First-principles data

Ti₃GeN₄O₂ (space group P1) was studied in AM05 (remark: doubtful: it includes the strain energy of another functional's geometry), where its mixing enthalpy with respect to Cmc21 Ti₂N₂O and Cmc21 Ge₂N₂O equals 27.33 meV atom⁻¹.